DFT results

formula; symmetry; functional; result
tetragonal Ra2Cu3O4Br2; I4/mmm, No. 139; r2SCAN+U; "principal component of the electric field gradient at the bromine site 5.71 ×10²¹ V/m²; EFG asymmetry parameter η at the Br site 0.00; magnitude of the Br quadrupole coupling constant 42.6 MHz; max. NQR freq. (Br) 21.3 MHz"
tetragonal HfZr2Ru5Si2; P4/mbm, No. 127; r2SCAN; "unscreened Drude ħω_p 1.53 eV; smallest principal value of unscreened ħω_p 1.24 eV; lowest plasmon energy ħω_pl 20.79 eV; opaque-surface solar absorptance α_sol 48 %; VLT (10 nm film) 18 %; bandwidth of hyperbolic dispersion 0.00 eV"
rhombohedral YCu4ZnGa2; R-3m, No. 166; r2SCAN; "closest Cu–Zn contact distance 2.38 Å; closest Cu–Ga contact distance 2.41 Å; closest Y–Cu contact distance 2.96 Å"
orthorhombic LaPtGaSi; Cmcm, No. 63; r2SCAN; "La 5d contribution to N(E_F) in states per eV per La atom 0.59; La 4f contribution to N(E_F) in states per eV per La atom 0.080; Pt 5d contribution to N(E_F) in states per eV per Pt atom 0.17; Ga 4s contribution to N(E_F) in states per eV per Ga atom 0.029; Ga 4p contribution to N(E_F) in states per eV per Ga atom 0.40; Si 3p contribution to N(E_F) in states per eV per Si atom 0.24"
tetragonal Fr2GaCl5; I4mm, No. 107; r2SCAN+rVV10; "formation energy relative to the convex hull 36 meV/atom; mass per unit volume 4.15 g/cc; E_form (SOC) -1.899 eV per atom"
orthorhombic Ca2AgZn3; Fmmm, No. 69; r2SCAN; "bandwidth of hyperbolic dispersion 0.00 eV; average imaginary part of the interband relative permittivity (800–2500 nm) 24"
orthorhombic HfPd2; Cmcm, No. 63; r2SCAN; "Im ε_inter at ħω = 0.5 eV 48; Im ε_inter at ħω = 0.75 eV 31; Im ε_inter at ħω = 1 eV 19; Im ε_inter at ħω = 1.25 eV 13; Im ε_inter at ħω = 1.5 eV 14; Im ε_inter at ħω = 2 eV 17"
tetragonal LaCoRuP2; I-4m2, No. 119; r2SCAN; "magnitude of the Co quadrupole coupling constant 11.0 MHz; max. NQR freq. (Co) 2.35 MHz; principal component of the electric field gradient at the ruthenium site 0.91 ×10²¹ V/m²; EFG asymmetry parameter η at the Ru site 0.00; magnitude of the Ru quadrupole coupling constant 10.1 MHz; max. NQR freq. (Ru) 3.03 MHz"